Computed values

interstitial H near the interface of SiO2 on Si(001) under 1.5% biaxial tension, 5.5 Å into the amorphous SiO2 from interface 1, bonded to 1 O at charge +1, bonded to 1 Si at charge -1 / r²SCAN (remark: one site in one model; shallow levels aren't counted) / stable charge with the Fermi level at the VBM of Si: 1 e / stable charge with the Fermi level at the CBM of Si: -1 e